Formula  Space group  Case  observed  Functional  Remark  Result
tetragonal Pt2Si2TiZr  No. 115  -1.5% biaxial strain in the (001) plane  -  LDA  -  energy relative to the unstrained cell 5.938 meV/atom; mean in-plane stress, positive in tension -3.528 GPa
orthorhombic AlNbO4 (aluminum niobate)  No. 30  -  -  SevenNet-0 (machine-learned potential)  -  bulk modulus 195 GPa
antifluorite dicalcium stannide  -  -  Ca2Sn (Pnma): band gap 0.9 eV (298 K, from conductivity slope or optical absorption edge, not stated which)  HSE06  -  calculated band gap 1.05 eV
tetragonal silicon disulfide  -  -0.8% biaxial strain in the (001) plane  -  PBEsol  -  energy relative to the unstrained cell 0.249 meV/atom; mean in-plane stress, positive in tension -0.174 GPa
tetragonal B3CHf4  No. 123  -  -  HSE06  -  calculated band gap 0.00 eV
tetragonal Ag2BaP2  No. 139  -  -  PET-OMAD-S (machine-learned potential)  -  elastic constant C44 42.27 GPa; Poisson's ratio (Hill average) 0.283; longitudinal speed of sound in a polycrystal 4.196 km/s; transverse speed of sound in a polycrystal 2.308 km/s; elastic Debye temperature 280.1 K
La4SnSe3  I4/mmm  -  -  HSE06  -  density of states within about 0.2 eV of the Fermi level 0.345 states/eV per atom; shear modulus (Hill average) 36.67 GPa; Young's modulus (Hill average) 92.57 GPa; elastic constant C11 158.6 GPa; elastic constant C12 17.02 GPa; elastic constant C13 17.75 GPa
rhombohedral Al4P3Sb  No. 160  -1.2% uniaxial strain along [0001]  -  PET-MAD-S 1.6 (machine-learned potential)  -  mean lattice thermal conductivity at 300 K 30.17 W/(m K); lattice thermal conductivity across the c axis at 300 K 39.94 W/(m K); mean lattice thermal conductivity at 300 K with a single isotope of each element 30.39 W/(m K)
L10 AuCu  P4/mmm  -  -  EAM (force field)  -  lowest optical phonon at the zone centre (negative if imaginary) 138.5 cm⁻¹
trigonal CF2N2Sr2  No. 164  -1% uniaxial strain along [1-100]  -  HSE06  -  mean transverse strain 0.287 %
hexagonal Au3B2Y  No. 191  -  -  r2SCAN+SOC  -  density of states within about 0.2 eV of the Fermi level 0.500 states/eV per atom
trigonal AsHKNa  No. 156  -  -  PBEsol  doubtful  mean electronic relative permittivity 5.622; long-wavelength refractive index (mean over directions) 2.371
monoclinic AgBiIn2NiSb  No. 5  at 8 GPa  -  HSE06  -  calculated band gap 0.00 eV
Cs5AuI4  I4/mmm  -  -  PET-OMat-S (machine-learned potential)  -  formation energy -1.40 eV per atom
Ni2TaPO7  Cm  -  -  r²SCAN  not the ground state; doubtful  hole mass (harmonic mean over directions) 6.019 m_e
cubic Cs2TiF6 (cesium hexafluorotitanate)  No. 225  -  -  r²SCAN  -  formation energy -3.55 eV per atom